Simulation summary

[DFT-PBE] WMoSe4, sheet: lowest optical phonon at the zone centre (negative if imaginary) = 100.3 cm⁻¹
[SevenNet-l3i5+D3(BJ) (machine-learned potential)] Mg₂SnTiO₆ (space group Pmm2, #25): lowest optical phonon at the zone centre (negative if imaginary) = -121.0 cm⁻¹
[Stillinger-Weber (force field)] ordered ZnS₀.₅Se₀.₅ (space group P4̄m2, #115), under uniaxial strain of -0.5% in the [100] direction: lowest optical phonon at the zone centre (negative if imaginary) = 138.3 cm⁻¹
[DFT-r2SCAN] Ni3TeO6 (space group R3) (remark: not the ground state): lowest optical phonon at the zone centre (negative if imaginary) = 171.1 cm⁻¹
[DFT-PBEsol] orthorhombic ZnSiN2 (space group Pna21), +1.5% uniaxial strain along [100]: lowest optical phonon at the zone centre (negative if imaginary) = 140.3 cm⁻¹, mean electronic relative permittivity = 5.173, long-wavelength refractive index (mean over directions) = 2.274 [experiment: ZnSiN2 (Pna21): refractive index = 2.205 (film, at 676.4 nm, along c, TE max guided mode, assumed to be n_z)]
[GFN1-xTB (tight binding)] NiSi2 (space group Fm-3m), +5.4% shear strain between [001] and [110]: lowest optical phonon at the zone centre (negative if imaginary) = 151.7 cm⁻¹
[GFN1-xTB (tight binding)] In3PAs2 (space group Imm2): lowest optical phonon at the zone centre (negative if imaginary) = 26.31 cm⁻¹
[r2SCAN+rVV10] GeSb₂S₄ (space group R3m, #160), P = 1.5 GPa: lowest optical phonon at the zone centre (negative if imaginary) = 47.81 cm⁻¹
[DFT-PBE] TaS₂, atomically thin sheet: lowest optical phonon at the zone centre (negative if imaginary) = 218.1 cm⁻¹
[PET-OMAD-S (machine-learned potential)] In₃Al₃PSb₅ (space group Pm, #6): lowest optical phonon at the zone centre (negative if imaginary) = 28.05 cm⁻¹
[PET-MAD-S 1.6 (machine-learned potential)] Na₆SbBi (space group P6̄m2, #187): lowest optical phonon at the zone centre (negative if imaginary) = 35.49 cm⁻¹
[RPBE] hexagonal La₂O₂S (space group P3̄m1, #164), (0001) in-plane biaxial strain of +1.5%: lowest optical phonon at the zone centre (negative if imaginary) = 96.43 cm⁻¹